Computed values

MgBi4O8 [P-1] (+1% biaxial strain in the (001) plane) was studied in HSE06 hybrid DFT, where its calculated smallest direct gap equals 2.096 eV, its E_strain equals 1.529 meV per atom and its ⟨σ∥⟩ (tension positive) equals 1.598 GPa.
H5NI2 [Imm2] was studied in rVV10, where its formation energy equals -0.43 eV atom⁻¹.
Within r2SCAN meta-GGA, Mo3W2 [I4/mmm] is found to have a lattice parameter a of 3.157 Å, a lattice constant c of 15.79 Å, a mass density of 13.83 g/cc and a mean distance to the closest neighbouring atom of 2.734 Å.
spinel CdAl2O4 [Fd-3m] was studied in r2SCAN meta-GGA, where its volume per atom equals 10.5 Å^3/atom.
Within r2SCAN meta-GGA, MgTl2Se4 [P-42m] is found to have a wavenumber of the lowest-lying optical phonon at the Brillouin zone centre (negative if imaginary) of 35.04 cm-1, a lattice thermal conductivity at room temperature, averaged over x, y and z of 3.011 W/mK, a 300 K lattice thermal conductivity (LTC) transverse to the c axis of 3.352 W/mK and a Tr(κL)/3 at room temperature with zero isotopic mass variance of 3.041 W/mK.
CHf4N2 [I-4m2] was studied in DFT (PBEsol) (remark: without LO-TO splitting), where its highest Γ-point phonon frequency equals 590 cm-1.
Within HSE06 hybrid DFT, CdMgS4Zn2 [P-42m] (remark: without LO-TO splitting) is found to have a highest Γ-point phonon frequency of 352 cm-1.
Pb2Zn3Se3Te2 [R3m] (on the lattice of Cd2Zn3Se3Te2) was studied in HSE06 hybrid DFT, where its calculated band gap equals 1.08 eV.
FrYSe2 [R-3m] (+1.6% uniaxial strain along [11-20], other dimensions held) was studied in ωB97X, where its calculated band gap equals 7.04 eV.
Within HSE06+D3(BJ), HfSe2SnTe2 [C2/m] (+1% (100) biaxial strain) is found to have a density of states N(E) averaged over approximately EF ± 0.2 eV of 0.280 states/eV per atom, an E_strain of 1.252 meV per atom and a ⟨σ∥⟩ (tension positive) of 0.760 GPa.
Within r2SCAN meta-GGA, Mg3Sb2 [P-3m1] (uniaxial strain ε = +1.5% along [0001]) is found to have a calculated smallest direct gap of 1.808 eV.
fergusonite LaNbO4 [C2/c] (uniaxial strain ε = +0.8% along [001]) was studied in SevenNet-0 (machine-learned potential) (remark: doubtful), where its E_strain equals 0.175 meV per atom and its longitudinal stress in uniaxial tension (+) or compression (−) equals 0.502 GPa.
Within PET-OMat-S (machine-learned potential), Al3AuPd2 [P4/mmm] is found to have an incompressibility of 139 GPa.
HfIn3Zr2 [P4/mmm] was studied in DFT (PBEsol), where its second-order elastic constant C33 equals 156.8 GPa, its second-order elastic constant C44 equals 86.62 GPa, its orientationally averaged unscreened plasma frequency equals 5.001 eV, its in-plane Drude plasma frequency equals 5.512 eV, its intraband plasma frequency ωp (E ∥ c) equals 3.775 eV and its mean ρ0 × λ over crystal directions equals 11.67 10⁻¹⁶ Ω m².
Within r2SCAN meta-GGA, Sn5SSe2Te2 [R-3m] (on the lattice of Pb5SSe2Te2) is found to have a mean distance to the closest neighbouring atom of 3.116 Å and an average Sn-site bond length (6 nearest neighbors) of 3.140 Å.
CoCu3Ni2Sn6 [R-3] was studied in HISS, where its volume per atom equals 17.5 Å^3/atom.
Sr2GeO4 [I4/mmm] was studied in r2SCAN meta-GGA, where its calculated band gap equals 3.54 eV.
GeMg2P4Si [I-4] was studied in B1WC, where its calculated smallest direct gap equals 2.089 eV.
Within HSE06 hybrid DFT, RhRu [P4/mmm] is found to have a density of states N(E) averaged over approximately EF ± 0.4 eV of 0.790 states/eV per atom.
HfLiRhSi [F-43m] was studied in B1WC, where its calculated band gap equals 2.48 eV.
Within PBEsol+U, Li4CuNI2 [Immm] is found to have a volume per atom of 19.5 Å^3/atom.
Within HSE06 hybrid DFT, Ga2STe2 [I41md] is found to have a mass density of 4.098 g/cc, a mean distance to the closest neighbouring atom of 2.400 Å, a lattice parameter a of 7.453 Å, a lattice constant c of 12.45 Å and a mean first-shell distance at the Ga site of 2.246 Å.
Within DD-RSH-CAM, InN3ScY [P3m1] (-1.5% (10-10) biaxial strain) is found to have a calculated band gap of 2.31 eV.
Within DFT (PBEsol), CuNiRu2 [P4mm] is found to have an incompressibility of 249 GPa.